- initially clean Pd(110) after adsorption of 4.7 Cl atoms per nm², reaction 1/2 Cl2(g) → Cl(surface), periodic surface cell, 0.86 nm² in area: RPBE//r2SCAN+rVV10 (remark: r2SCAN+rVV10 missed its lab check; its electronic state is in doubt; r2SCAN+rVV10's magnetism here may be an artefact) avg. reaction energy, zero to current coverage -1.45 eV, mean energy change of the reaction on going from 2.3 nm⁻² to this coverage -1.39 eV
- initially clean Mo(110) after adsorption of 4.8 F atoms per nm², reaction F(g) → F(surface), periodic surface cell, 0.84 nm² in area: rev-vdW-DF2//r2SCAN+rVV10 (remark: r2SCAN+rVV10 missed its lab check) avg. reaction energy, zero to current coverage -5.25 eV
- initially clean Al(110) after adsorption of 6.7 Cl atoms per nm², reaction 1/2 Cl2(g) → Cl(surface), periodic surface cell, 0.90 nm² in area: rev-vdW-DF2//r2SCAN+rVV10 (remark: r2SCAN+rVV10 missed its lab check) avg. reaction energy, zero to current coverage -2.29 eV, mean energy change of the reaction on going from 4.4 nm⁻² to this coverage -2.26 eV
- rearranged clean β-Si₃N₄(0001) following N → 3 Cl substitution at 0.7 sites/nm², reaction N(surface) + 3/2 Cl2(g) → 3 Cl(surface) + 1/2 N2(g), periodic surface cell, 1.50 nm² in area: r2SCAN+rVV10 (remark: not checked against measurements; a rebuilt layer, which a real surface needn't reach; its edge-sharing tetrahedra may be unusually reactive) avg. reaction energy, zero to current coverage -8.53 eV
- H-passivated Si(111) (one H per top Si atom) in which 7.8 H/nm² have been swapped for Br, reaction H(surface) + 1/2 Br2(g) → Br(surface) + 1/2 H2(g), periodic surface cell, 1.15 nm² in area: RPBE//r2SCAN+rVV10 (remark: r2SCAN+rVV10 missed its lab check on metals) avg. reaction energy, zero to current coverage -0.95 eV
- rearranged configuration of clean monoclinic HfO₂(001) after F-for-O substitution (0.9 O nm⁻², 2 F per O), reaction O(surface) + 2 HF(g) → 2 F(surface) + H2O(g), periodic surface cell, 1.05 nm² in area: rev-vdW-DF2//r2SCAN+rVV10 (remark: not checked against measurements; a rebuilt layer, which a real surface needn't reach) avg. reaction energy, zero to current coverage -2.86 eV
- initially clean Cu(111) after adsorption of 13.7 Br atoms per nm², reaction HBr(g) → Br(surface) + 1/2 H2(g), periodic surface cell, 0.66 nm² in area: r2SCAN+rVV10 (remark: this method missed its lab check; a rebuilt layer, which a real surface needn't reach) avg. reaction energy, zero to current coverage -0.85 eV
- initially clean Ir(111) after adsorption of 5.2 H atoms per nm², reaction H(g) → H(surface), periodic surface cell, 0.76 nm² in area: r2SCAN+rVV10 (remark: this method missed its lab check) avg. reaction energy, zero to current coverage -2.94 eV
- initially bare NiAl(110), after adsorbing 8.7 Br per nm², reaction HBr(g) → Br(surface) + 1/2 H2(g), 0.92 nm² cell: rev-vdW-DF2//r2SCAN+rVV10 (remark: r2SCAN+rVV10 missed its lab check) avg. reaction energy, zero to current coverage -1.23 eV
- initially clean Pt(111) after adsorption of 3.7 Cl atoms per nm², reaction 1/2 Cl2(g) → Cl(surface), periodic surface cell, 0.80 nm² in area: RPBE//r2SCAN+rVV10 (remark: r2SCAN+rVV10 missed its lab check; r2SCAN+rVV10's magnetism here may be an artefact) avg. reaction energy, zero to current coverage -0.91 eV, mean energy change of the reaction on going from 1.2 nm⁻² to this coverage -0.93 eV
- rearranged OH-bearing amorphous Al₂O₃ surface at an adsorbed HCl coverage of 5.4 nm⁻², reaction HCl(g) → HCl(surface, split or whole), periodic surface cell, 1.11 nm² in area: r2SCAN+rVV10 (remark: not checked against measurements; a rebuilt layer, which a real surface needn't reach; one patch of a glass that a learned potential made) avg. reaction energy, zero to current coverage -1.07 eV, mean energy change of the reaction on going from 3.6 nm⁻² to this coverage -0.73 eV
- initially bare InP(110), after adsorbing 8.2 H per nm², reaction H(g) → H(surface), 1.47 nm² cell: rev-vdW-DF2//r2SCAN+rVV10 (remark: r2SCAN+rVV10 missed its lab check on metals) avg. reaction energy, zero to current coverage -2.60 eV
- rearranged form of fluorinated β-Ga2O3(010), with terminal F and bridging F, after replacing 4.4 O per nm² by 2 F each, reaction O(surface) + F2(g) → 2 F(surface) + 1/2 O2(g), periodic surface cell, 1.37 nm² in area: RPBE//r2SCAN+rVV10 (remark: not checked against measurements; a rebuilt layer, which a real surface needn't reach) avg. reaction energy, zero to current coverage -3.70 eV
- germanium (100) surface, initially bare with p(2×2) buckled dimers, with 12.5 × 10¹⁴ N atoms/cm² adsorbed, reaction N(g) → N(surface), periodic surface cell, 1.28 nm² in area: HSE06//r2SCAN+rVV10 (remark: r2SCAN+rVV10 missed its lab check on metals; a rebuilt layer, which a real surface needn't reach) avg. reaction energy, zero to current coverage -4.65 eV
- GaN(101̄0) slab, initially bare, with F surface coverage of 2.0 atoms per square nanometre, reaction F(g) → F(surface), periodic surface cell, 0.99 nm² in area: RPBE//r2SCAN+rVV10 (remark: not checked against measurements) avg. reaction energy, zero to current coverage -3.52 eV
- initially bare amorphous InGaZnO4, after replacing 3.4 O per nm² by 2 F each, reaction O(surface) + F2(g) → 2 F(surface) + 1/2 O2(g), 1.16 nm² cell: rev-vdW-DF2//r2SCAN+rVV10 (remark: not checked against measurements; a rebuilt layer, which a real surface needn't reach; one patch of a glass that a learned potential made) avg. reaction energy, zero to current coverage -4.71 eV
- initially clean Ni(110) after adsorption of 5.9 H atoms per nm², reaction H(g) → H(surface), periodic surface cell, 0.68 nm² in area: r2SCAN+rVV10 (remark: this method missed its lab check; its electronic state is in doubt) avg. reaction energy, zero to current coverage -2.85 eV
- monolayer MoS2, after replacing 11.5 S per nm² by F, reaction S(surface) + 1/2 F2(g) → F(surface) + 1/2 S2(g), 1.40 nm² cell: RPBE//r2SCAN+rVV10 (remark: not checked against measurements) avg. reaction energy, zero to current coverage -0.57 eV
- initially bare anatase TiO2(101), after replacing 7.8 O per nm² by S, reaction O(surface) + 1/2 S2(g) → S(surface) + 1/2 O2(g), periodic surface cell, 1.16 nm² in area: rev-vdW-DF2//r2SCAN+rVV10 (remark: not checked against measurements) avg. reaction energy, zero to current coverage 2.14 eV
- initially clean monoclinic ZrO₂(1̄11) with 10.5 × 10¹⁴ O atoms per cm² replaced, each by 2 F atoms, reaction O(surface) + F2(g) → 2 F(surface) + 1/2 O2(g), periodic surface cell, 1.33 nm² in area: RPBE//r2SCAN+rVV10 (remark: not checked against measurements; a rebuilt layer, which a real surface needn't reach) avg. reaction energy, zero to current coverage -4.21 eV
- initially clean, siloxane-capped alpha-quartz SiO₂(0001) after adsorption of 3.5 × 10¹⁴ HCl molecules/cm², reaction HCl(g) → HCl(surface, split or whole), periodic surface cell, 1.44 nm² in area: rev-vdW-DF2//r2SCAN+rVV10 (remark: not checked against measurements; a rebuilt layer, which a real surface needn't reach) avg. reaction energy, zero to current coverage -0.76 eV, mean energy change of the reaction on going from 2.8 nm⁻² to this coverage -1.10 eV
- initially bare AlN(101̄0) after substitution of 3.2 N per nm², each by 3 Br, reaction N(surface) + 3/2 Br2(g) → 3 Br(surface) + 1/2 N2(g), periodic surface cell, 0.93 nm² in area: HSE06//r2SCAN+rVV10 (remark: not checked against measurements; a rebuilt layer, which a real surface needn't reach) avg. reaction energy, zero to current coverage -3.88 eV